[r2SCAN+rVV10] cubic F₂Yb: formation energy = -4.07 eV/atom [experimental value: formation enthalpy -1184 kJ/mol (298 K)]
[r2SCAN+rVV10] orthorhombic I₂In (Pnna, orthorhombic): formation energy = -0.58 eV/atom
[DFT (r2SCAN)] orthorhombic Co₂GaMn₅ (Pmn2₁, orthorhombic): formation energy = -0.11 eV/atom
[hybrid DFT (HSE06)] orthorhombic BaN₂Se₂Ti₂ (Immm, orthorhombic): formation energy = -1.64 eV/atom
[hybrid DFT (HSE06)] monoclinic Lu₆O₁₈Sc₅Tl (Pc, monoclinic): formation energy = -3.38 eV/atom
[DFT (PBE)] cubic GdGeLiPd (F-43m, cubic): formation energy = -0.70 eV/atom
[DFT (r2SCAN)] hexagonal MgRu₂Sb (P6₃/mmc, hexagonal): formation energy = -0.04 eV/atom
[r2SCAN+rVV10] RbCa(OH)3 (P1): formation energy = -1.81 eV/atom
[r2SCAN+rVV10] orthorhombic P₄S₂Se₂ (Cmc2₁, orthorhombic): formation energy = -0.07 eV/atom
[DFT (r2SCAN)] tetragonal CdF₄Hg₂ (P4/nmm, tetragonal): formation energy = -1.81 eV/atom
[DFT (PBE)] ScSnS2Cl (Pnma), no spin: formation energy = -1.39 eV/atom
[DFT (PBE)] CrGa2 (P6/mmm): formation energy = 0.14 eV/atom
[DFT (r2SCAN)] tetragonal Mn₄Pd₃Ti₂ (P4/nmm, tetragonal): formation energy = -0.39 eV/atom
[DFT (r2SCAN)] tetragonal F₅K₉P₄V₂ (I4mm, tetragonal): formation energy = -1.74 eV/atom
[r2SCAN+rVV10] tetragonal BaP₂Rh₂ (I4/mmm, tetragonal): formation energy = -1.10 eV/atom
[r2SCAN+rVV10] triclinic Br₇CuLiNb (P1, triclinic): formation energy = -0.98 eV/atom
[DFT (r2SCAN)] MnCo2B2 (Cmmm): formation energy = -0.18 eV/atom
[DFT (r2SCAN)] tetragonal Ni₈Ti (I4/mmm, tetragonal): formation energy = -0.18 eV/atom
[r2SCAN+U+rVV10] tetragonal Cl₅CsFe₂O (P4/mmm, tetragonal): formation energy = -1.36 eV/atom
[DFT (r2SCAN)] tetragonal CuF₂K (I4₁/amd, tetragonal): formation energy = -2.01 eV/atom
[r2SCAN+U] Be2Ni3F13 (P-1): formation energy = -2.37 eV/atom
[r2SCAN+U+rVV10] tetragonal Cl₄MoNa₂ (P4/mmm, tetragonal): formation energy = -1.56 eV/atom
[DFT (r2SCAN)] orthorhombic AsCa₂Rh₂ (Fdd2, orthorhombic): formation energy = -0.82 eV/atom
[r2SCAN+U] FeBrF2 (Immm): formation energy = -1.92 eV/atom
[DFT (PBEsol)] orthorhombic O₇Sr₂Ta₂ (Cmc2₁, orthorhombic): formation energy = -3.13 eV/atom
[DFT (r2SCAN)] tetragonal AlGeTh (I4₁md, tetragonal): formation energy = -0.60 eV/atom
[r2SCAN+U] tetragonal Ba₂FeO₆W (I4/mmm, tetragonal): formation energy = -2.66 eV/atom
[DFT (r2SCAN)] hexagonal CdNaPb (P-62m, hexagonal): formation energy = -0.18 eV/atom
[r2SCANh] Cu4B12S7 (I41): formation energy = -0.38 eV/atom
[r2SCAN+rVV10] tetragonal As₄K₄Mn₂Ti (P-42c, tetragonal): formation energy = -0.66 eV/atom
[DFT (r2SCAN)] tetragonal MnO₇RuSr₃ (I4mm, tetragonal): formation energy = -2.46 eV/atom
[DFT (r2SCAN)] cubic CN₃V₄ (Pm-3m, cubic), treated as non-magnetic: formation energy = -1.00 eV/atom